DFT results

harmonic transition-state theory on RPBE//rev-vdW-DF2 predicts that the surface step CH3C(O)CCHC(CCH)CH(CH)CH2* + O* → CH3C(O)CCHC(CCH)CH(C)CH2* + OH* on the (10-15) face of ruthenium has a log10 of the forward rate constant in s⁻¹ at 200 °C, per site at unit coverages of -2.3, a log10 of the forward rate constant in s⁻¹ at 300 °C, per site at unit coverages of 0.4, a log10 of the forward rate constant in s⁻¹ at 400 °C, per site at unit coverages of 2.3 and a log10 of the backward rate constant in site⁻¹ s⁻¹ at 300 °C and unit coverages of 2.5.

harmonic transition-state theory on optB88-vdW//rev-vdW-DF2 predicts that decomposition of adsorbed CHNH to adsorbed CH and adsorbed NH on the Mo(321) surface (remark: the same calculation in rev-vdW-DF2 missed its lab check on barriers) has a 200 °C forward rate constant, log10(k/s⁻¹) of 7.6, a 300 °C forward rate constant, log10(k/s⁻¹) of 8.5, a 400 °C forward rate constant, log10(k/s⁻¹) of 9.3 and a log10 of the backward rate constant in site⁻¹ s⁻¹ at 300 °C and unit coverages of -1.1.